Calculated properties

At the r2SCAN level, hexagonal TaTe2 [No. 187] shows an electronic density of states near the Fermi level (within about 0.4 eV) of 0.689 states/eV per atom. At the rVV10 level, sulfur on the selenium site (site 2 of 4) in orthorhombic Mo3VSe8 [No. 25] (x_S = 6.25%) shows an electronic density of states near the Fermi level (within about 0.4 eV) of 0.383 states/eV per atom. According to r2SCAN+SOC, La12In3Ga [P4/mmm] has an electronic density of states near the Fermi level (within about 0.4 eV) of 1.172 states/eV per atom. At the PBEsol level, magnesium on the gold site in orthorhombic CaAuBi [No. 36] (1/8 substitution) shows an electronic density of states near the Fermi level (within about 0.4 eV) of 0.306 states/eV per atom.